Compound; Space group; Theory; Remark; Result
krypton dichloride (KrCl₂); P4₂/mnm, No. 136; r2SCAN+rVV10; doubtful; hole mass (harmonic mean over directions) 7.744 m_e
Pb3SSe2; P-3m1; HSE; doubtful; hole mass (harmonic mean over directions) 0.135 m_e
Ba2SrPbS4; P2/m; r²SCAN; doubtful; hole mass (harmonic mean over directions) 0.623 m_e
C₃MgN₆Zn₂; C2/m, No. 12; DFT-LDA; -; hole mass (harmonic mean over directions) 0.856 m_e
Ba3SiSe5; I4/mcm; mBEEF; -; hole mass (harmonic mean over directions) 0.642 m_e
Bi₃Rb₃SSe₃Te₂; Cm, No. 8; GGA-PBEsol; doubtful; hole mass (harmonic mean over directions) 0.697 m_e
BaCl₄F₄Sr₃; I4mm, No. 107; r²SCAN; doubtful; hole mass (harmonic mean over directions) 1.219 m_e
S₂Sb₂Te; R3m, No. 160; rev-vdW-DF2; -; hole mass (harmonic mean over directions) 0.246 m_e
KN3; R-3m; GGA-PBEsol; -; "hole mass (harmonic mean over directions) 2.207 m_e; shear modulus (Hill average) 4.75 GPa; Young's modulus (Hill average) 13.10 GPa; elastic constant C11 22.13 GPa; elastic constant C12 10.32 GPa"
Cd₂O₆PY; R-3, No. 148; r2SCAN+rVV10; -; hole mass (harmonic mean over directions) 3.230 m_e
Ca₂O₆PtSn; C2/m, No. 12; DFT-LDA; -; "hole mass (harmonic mean over directions) 2.830 m_e; energy of mixing from CaPtO3 and CaSnO3 in the Cmcm structure 11.37 meV/atom"
As₂Ca₂SSr₂; I4/mmm, No. 139; r2SCAN-L; -; hole mass (harmonic mean over directions) 0.455 m_e
CsKNaP; P-3m1, No. 164; DFT-LDA; doubtful: it relaxed to a cell whose proportions differ from the given one's by over 8%; hole mass (harmonic mean over directions) 2.668 m_e
Ca₂LiOSb; P4/mmm, No. 123; rMS-RPBEl; -; hole mass (harmonic mean over directions) 0.156 m_e
AsPSnZn; I2₁2₁2₁, No. 24; rev-vdW-DF2; doubtful: the gap is so narrow that the bands may be inverted; hole mass (harmonic mean over directions) 0.067 m_e
CdMg₃O₄; Cmmm, No. 65; GGA-PBEsol; doubtful; hole mass (harmonic mean over directions) 1.355 m_e